LiLaMn2O6 (space group Pmc21) by r2SCAN -> net magnetic moment μ 0.60 Bohr magnetons per atom
rhombohedral Co3NiSi8 (space group R-3m) by MACE-MPA-0 (machine-learned potential) -> V/N 13.1 Å^3/atom